First-principles data

1. reaction Ru(cymene)(chd)(g) + O2(g) → Ru(s) + cyclo[C(C(CH2)(CH3))CHCHC(CH3)CHCH](g) + C6H6(g) + 2 H2O(g), chd: 1,3-cyclohexadiene, cymene: p-cymene: rev-vdW-DF2 (remark: this method missed its lab check, putting depositions too far uphill) reaction energy (electronic) -4.41 eV, reaction free energy ΔG(T = 200 °C, pi = 1 bar for each gas) -6.13 eV, reaction free energy ΔG(T = 300 °C, pi = 1 bar for each gas) -6.47 eV, reaction free energy ΔG(T = 400 °C, pi = 1 bar for each gas) -6.81 eV
2. reaction Rh(CH2CHCHCH2)Cp(g) + 47/6 O3(g) → Rh(s) + 9 CO2(g) + 11/2 H2O(g): rev-vdW-DF2 (remark: this method missed its lab check, putting depositions too far uphill) reaction energy (electronic) -60.32 eV, reaction free energy ΔG(T = 200 °C, pi = 1 bar for each gas) -63.64 eV, reaction free energy ΔG(T = 300 °C, pi = 1 bar for each gas) -64.41 eV, reaction free energy ΔG(T = 400 °C, pi = 1 bar for each gas) -65.17 eV
3. the reaction Ir(hfac)(CO)2(g) + 9/2 CH3CH2OH(g) → Ir(s) + 9/2 CH3CHO(g) + 3/2 C2H2(g) + 4 CO(g) + 1/2 H2(g) + 6 HF(g), hfac: hexafluoroacetylacetonate: RPBE//rev-vdW-DF2 (remark: this method missed its lab check, putting depositions too far uphill) reaction energy (electronic) 5.58 eV, reaction free energy ΔG(T = 200 °C, pi = 1 bar for each gas) -3.70 eV, reaction free energy ΔG(T = 300 °C, pi = 1 bar for each gas) -5.40 eV, reaction free energy ΔG(T = 400 °C, pi = 1 bar for each gas) -7.09 eV
4. W(CH3)6 (g) + 6 O2 (g) = W (s) + 6 CO2 (g) + 9 H2 (g): RPBE//rev-vdW-DF2 (remark: this method missed its lab check, putting depositions too far uphill) reaction energy (electronic) -24.02 eV, reaction free energy ΔG(T = 200 °C, pi = 1 bar for each gas) -29.52 eV, reaction free energy ΔG(T = 300 °C, pi = 1 bar for each gas) -30.39 eV, reaction free energy ΔG(T = 400 °C, pi = 1 bar for each gas) -31.28 eV
5. reaction Ti(N(CH3)2)3Cp(g) + 2 SiH4(g) → TiSi2(s) + C2H4(g) + 3 HCN(g) + 6 CH4(g): r2SCAN+rVV10//rev-vdW-DF2 (remark: this method missed its lab check, putting depositions too far uphill) reaction energy (electronic) 0.67 eV, reaction free energy ΔG(T = 200 °C, pi = 1 bar for each gas) -4.28 eV, reaction free energy ΔG(T = 300 °C, pi = 1 bar for each gas) -5.30 eV, reaction free energy ΔG(T = 400 °C, pi = 1 bar for each gas) -6.30 eV
6. reaction MoF6(g) + 14 SiHCl3(g) → MoSi2(s) + 21/2 SiCl4(g) + 3/2 SiF4(g) + 7 H2(g): r2SCAN+rVV10//rev-vdW-DF2 (remark: this method missed its lab check, putting depositions too far uphill) reaction energy (electronic) -7.98 eV, reaction free energy ΔG(T = 200 °C, pi = 1 bar for each gas) -9.22 eV, reaction free energy ΔG(T = 300 °C, pi = 1 bar for each gas) -9.42 eV, reaction free energy ΔG(T = 400 °C, pi = 1 bar for each gas) -9.63 eV
7. reaction Cu(P(CH3)3)Cp(g) + 23/2 O3(g) → Cu(s) + P(CH3)3(g) + 4 CO2(g) + CO(g) + 23/2 O2(g) + 5/2 H2O(g): optB88-vdW//rev-vdW-DF2 (remark: this method missed its lab check, putting depositions too far uphill) reaction energy (electronic) -39.35 eV, reaction free energy ΔG(T = 200 °C, pi = 1 bar for each gas) -44.35 eV, reaction free energy ΔG(T = 300 °C, pi = 1 bar for each gas) -45.42 eV, reaction free energy ΔG(T = 400 °C, pi = 1 bar for each gas) -46.46 eV
8. reaction Co(CH2CHCH2)(CO)3(g) + 3/8 (CH3)3CNH2(g) → Co(s) + 3/8 CH3C(CH2)NH2(g) + 13/8 CH2CCH2(g) + 3/2 CO2(g): optB88-vdW//rev-vdW-DF2 (remark: this method missed its lab check, putting depositions too far uphill) reaction energy (electronic) 1.85 eV, reaction free energy ΔG(T = 200 °C, pi = 1 bar for each gas) 0.30 eV, reaction free energy ΔG(T = 300 °C, pi = 1 bar for each gas) 0.01 eV, reaction free energy ΔG(T = 400 °C, pi = 1 bar for each gas) -0.28 eV
9. reaction ZrCpCl3(g) + 2 [AlCl3]2(g) + 13/2 H2(g) → ZrAl3(s) + AlCl3(g) + CpH(g) + 12 HCl(g): r2SCAN+rVV10//rev-vdW-DF2 (remark: this method missed its lab check, putting depositions too far uphill) reaction energy (electronic) 16.11 eV, reaction free energy ΔG(T = 200 °C, pi = 1 bar for each gas) 12.86 eV, reaction free energy ΔG(T = 300 °C, pi = 1 bar for each gas) 12.19 eV, reaction free energy ΔG(T = 400 °C, pi = 1 bar for each gas) 11.54 eV
10. the reaction ZrCpCl3(g) + 23/3 SiH2Cl2(g) → ZrSi2(s) + 17/3 SiCl2(g) + 5/2 C2H4(g) + 5/3 H2(g) + 7 HCl(g): RPBE//rev-vdW-DF2 (remark: this method missed its lab check, putting depositions too far uphill) reaction energy (electronic) 13.40 eV, reaction free energy ΔG(T = 200 °C, pi = 1 bar for each gas) 7.66 eV, reaction free energy ΔG(T = 300 °C, pi = 1 bar for each gas) 6.51 eV, reaction free energy ΔG(T = 400 °C, pi = 1 bar for each gas) 5.37 eV
11. reaction Ni(EtCp)2(g) + SiH4(g) → NiSi(s) + 2 cyclo[C(CHCH3)CHCHCHCH](g) + 3 H2(g): RPBE//rev-vdW-DF2 (remark: this method missed its lab check, putting depositions too far uphill) reaction energy (electronic) 0.12 eV, reaction free energy ΔG(T = 200 °C, pi = 1 bar for each gas) -2.08 eV, reaction free energy ΔG(T = 300 °C, pi = 1 bar for each gas) -2.47 eV, reaction free energy ΔG(T = 400 °C, pi = 1 bar for each gas) -2.86 eV
12. reaction Pt(CH3)3Cp(g) + 23/2 O2(g) → Pt(s) + 8 CO2(g) + 7 H2O(g): RPBE//rev-vdW-DF2 (remark: this method missed its lab check, putting depositions too far uphill) reaction energy (electronic) -48.23 eV, reaction free energy ΔG(T = 200 °C, pi = 1 bar for each gas) -49.11 eV, reaction free energy ΔG(T = 300 °C, pi = 1 bar for each gas) -49.36 eV, reaction free energy ΔG(T = 400 °C, pi = 1 bar for each gas) -49.62 eV
13. reaction MoOCl4(g) + 4/3 NH3(g) → Mo(s) + 1/6 N2(g) + NO(g) + 4 HCl(g): RPBE//rev-vdW-DF2 (remark: this method missed its lab check, putting depositions too far uphill) reaction energy (electronic) 5.04 eV, reaction free energy ΔG(T = 200 °C, pi = 1 bar for each gas) 2.79 eV, reaction free energy ΔG(T = 300 °C, pi = 1 bar for each gas) 2.41 eV, reaction free energy ΔG(T = 400 °C, pi = 1 bar for each gas) 2.02 eV